DFT results

r2SCAN+rVV10 run on ordered CsI0.75Cl0.25 (P4/mmm, #123) finished: formation energy = -1.92 eV atom⁻¹